Calculated properties

- cubic CeO$_{2}$, substitutional Ru impurity at the Ce site: hybrid DFT (HSE06) minimum Ru–O interatomic distance in charge state +1 1.91 angstrom, Ru off-site displacement, q = +1 0.34 angstrom, minimum Ru–O interatomic distance in charge state -1 1.94 angstrom, Ru off-site displacement, q = -1 1.00 angstrom, minimum Ru–O interatomic distance in charge state -2 1.93 angstrom, Ru off-site displacement, q = -2 1.02 angstrom
- zircon-type hafnium silicate, substitutional Ru on the Si site (Ru_Si): DFT (r2SCAN) (remark: this charge state isn't settled) minimum Ru–O interatomic distance in charge state +1 1.80 angstrom, Ru off-site displacement, q = +1 0.01 angstrom, minimum Ru–O interatomic distance in charge state -2 1.92 angstrom, Ru off-site displacement, q = -2 0.32 angstrom